amorphous InGaZnO4 of low density (4.75 g/cm³), O atom (bonded to 2 In and 2 Zn; 2.89 Å from the defect) at interstitial H (charge +1; as a hydroxyl; nearest metals In at 2.6 Å, In at 2.7 Å, Zn at 3.0 Å, Zn at 3.6 Å and Zn at 3.8 Å)
functional: HSE06 on r2SCAN geometries
remark: such values missed their lab check; a learned potential made the glass
¹⁷O C_Q: 2.68 MHz